- reaction CHOH* → CH* + OH* on Mo/Si-terminated tetragonal MoSi$_{2}$(110): rev-vdW-DF2 length of the breaking C-O bond in the transition state 1.74 angstrom, imaginary frequency of the transition state (magnitude, rigid slab) 382 cm-1, net charge on the adsorbate at the saddle point (Bader partitioning) -1.52 e, zero-point energy correction to the forward activation energy -0.05 eV